[PBEsol] Pd5GeP in P4/mmm, no. 123, at the lattice parameters of Pd5SnP: elastic constant C33 = 208.0 GPa, elastic constant C44 = 38.56 GPa, polycrystalline Poisson's ratio ν (Hill average) = 0.363, v_L (polycrystal) = 4.558 km/s, aggregate shear-wave velocity V_S = 2.113 km/s, θ_D from the mean sound velocity = 285.6 K
[r²SCAN] Au6InSn in P-6m2, no. 187: crystal density = 15.67 g/cm³, mean nearest-neighbor separation = 2.940 Å, unit-cell parameter a = 5.905 Å, lattice parameter c = 4.968 Å, average Au-site bond length (12 nearest neighbors) = 2.982 Å
[rev-vdW-DF2+SOC] CrCo5 in Cmmm, no. 65 (remark: doubtful): net magnetic moment μ = 0.56 μB/atom
[PBEsol] Ba4Sn3O10 in I4/mmm, no. 139: mean atomic volume = 14.9 Å³/atom
[PET-OMAD-S (machine-learned potential)] Pb2MgSnTe4 in R3m, no. 160 (remark: without LO-TO splitting): highest optical phonon frequency at Γ = 202 cm^-1
[GLLB-SC] Os4Si3Ge3 in C222: calculated direct band gap = 0.870 eV
[r²SCAN] Ta3NbO10 in P1, no. 1, uniaxial strain ε = -1.5% along [100]: calculated band-gap energy = 3.35 eV
[PBEsol] GaAl5As6 in Pmm2, no. 25, at 2 GPa: unit-cell parameter a = 3.984 Å, lattice parameter b = 11.95 Å, lattice parameter c = 5.618 Å, crystal density = 4.060 g/cm³, mean nearest-neighbor separation = 2.437 Å, shortest Al–neighbor distance in the first coordination shell = 2.436 Å
[r²SCAN] CuBS2 in P21, no. 4, uniaxial strain ε = +0.75% along [001] (remark: doubtful: two programs disagree under PBEsol): hole effective mass m_h* harmonically averaged over directions = 1.521 m_0
[r2SCAN+D3(BJ)] C26H18Se2 in P-1, no. 2, at 2 GPa: lowest optical phonon frequency at Γ (imaginary shown as negative) = 41.15 cm^-1
[r²SCAN] Zr2FeIr2CoAl2 in P-4m2, no. 115, +1.5% strain along [001], no Poisson relaxation (remark: doubtful: the cells may be in different spin or electronic states, so their differences needn't come from the stated change): net magnetic moment μ = 0.06 μB/atom
[HSE06] Bi3SbTe3 in P21/m, no. 11, at the lattice parameters of Bi3SbSe3: mean nearest-neighbor separation = 2.960 Å, d_avg (Te site to first-shell neighbours) = 3.106 Å